HSE03 run on (010)-oriented ordered InP0.2As0.8 surface (space group Imm2), film thickness 10.7 Å finished: electron affinity = 3.96 eV
HISS run on (100)-oriented ordered Cd0.4Zn0.6S0.8Se0.2 surface (space group Imm2), film thickness 7.9 Å finished: electron affinity = 3.54 eV
r²SCAN run on (100)-oriented OSb2Sr4 surface (space group I4mm), film thickness 4.9 Å finished: electron affinity = 1.53 eV
HSE run on Na6AsBi (space group P-6m2), (11-20) surface, 7.9 Å film finished: electron affinity = 3.43 eV
GAM run on AlBiSe (space group P21/m), isolated sheet, 2L finished: electron affinity = 3.29 eV
r²SCAN run on (001)-oriented Cs2MoO2S2 surface (space group C2/c), film thickness 4.4 Å finished: electron affinity = 2.58 eV
WC run on Na3H2I (space group Immm), (010) surface, 9.4 Å film finished: electron affinity = 1.10 eV
r²SCAN run on (100)-oriented Li3NbO4 surface (space group I4/mmm), film thickness 6.1 Å finished: electron affinity = 4.23 eV
LDA run on (110)-oriented HfO4W surface (space group I41md), film thickness 9.6 Å finished: electron affinity = 4.53 eV
GGA-PBEsol run on (11-20)-oriented Ca4MgTe5 surface (space group R-3m), film thickness 4.4 Å finished: electron affinity = 2.62 eV
LDA run on (11-20)-oriented ordered AlP0.4Sb0.6 surface (space group R3m), film thickness 8.3 Å finished: electron affinity = 4.35 eV
HSE12s run on At (space group Cmce), isolated sheet, 4L finished: electron affinity = 4.81 eV
HSE run on Cs5AgBr4 (space group I4/mmm), (110) surface, 3.6 Å film finished: electron affinity = 1.17 eV
HSEsol run on (110)-oriented CaPZn surface (space group C2/m), film thickness 7.4 Å finished: electron affinity = 3.67 eV
MS0 run on (110)-oriented FMoO4Sc surface (space group C2/m), film thickness 10.5 Å finished: electron affinity = 4.82 eV
optPBE-vdW run on (110)-oriented Ba2O8Sn3 surface (space group C2/m), film thickness 17.1 Å finished: electron affinity = 3.06 eV